Formula & System & Theory & Remark & Result \\
\hline
AbA/BcB/AbA/BaB-stacked 4L WS$_{2}$ & registry given bottom first, anions in caps & HSE06 on r2SCAN+rVV10 geometries & not checked against measurements & layer 1 character of the conduction-band minimum (bottom layer = 1) 0.00 %; layer 2 character of the conduction-band minimum (bottom layer = 1) 0.00 %; layer 3 character of the conduction-band minimum (bottom layer = 1) 100 %; layer 4 character of the conduction-band minimum (bottom layer = 1) 0.00 % \\
clean (0001) surface of ruthenium & reaction HfI4 → HfI3* + I* at a full inhibitor layer of butylphosphonic acid (bound by BuPO3H2 → PC4H10O3* + ½ H2; 5.7 per nm²), less one molecule per cell,, at a gas pressure of 10 Pa, in a 1.57 nm² simulation cell & transition-state theory on optB88-vdW//r2SCAN+rVV10 & not checked against measurements; from a constrained structure, not a true saddle; includes a rearrangement of the surface; the inhibitors move aside, over an unknown barrier; the reference layer relaxed to a lower form; the top may be a constrained point on the way into the layer; with estimated vibrations & log10 of the rate constant from the adsorbed state in s⁻¹ at 250 °C -10.1 \\
N_O defect in a-In-Ga-Zn-O with a cation ratio of In:Ga:Zn = 2:1:3 & site: O, original bonds: O–Zn 1.85 Å, O–Zn 2.10 Å, O–In 2.15 Å & r2SCAN & a learned potential made the glass; not checked against measurements, and a related check on crystals missed; one site in one model & O-vacancy filling reaction energy vs. ½N$_{2}$ (q$_{empty}$ = 0, q$_{filled}$ = -1, E$_{F}$ at CBM, favorable below zero) 1.12 eV; O-vacancy filling reaction energy vs. ½N$_{2}$ (q$_{empty}$ = +2, q$_{filled}$ = -1, E$_{F}$ at CBM, favorable below zero) 1.59 eV \\
electron-impact fragmentation of Ti(NCO)$_{4}$ gas into the positive ion Ti(NCO)$_{3}$⁺ and the negative ion NCO⁻ & - & B2GP-PLYP-D3(BJ)//ωB97X-D3(BJ) & not checked against measurements & thermochemical threshold E$_{th}$(0 K) 8.87 eV \\